Calculations on (1,3-cyclohexadiene)(p-cymene)ruthenium adsorbed on amorphous HfO2 with 6.7×10¹⁴ OH/cm² (in-plane cell area 1.19 nm²) with r2SCAN+rVV10 (remark: one patch of a glass that a learned potential made) yield a shortest H–Hf distance between the molecule and the surface (H in the molecule, Hf in the surface) of 2.87 Å and a net molecular charge in the adsorbed state (Bader partitioning) of 0.00 e.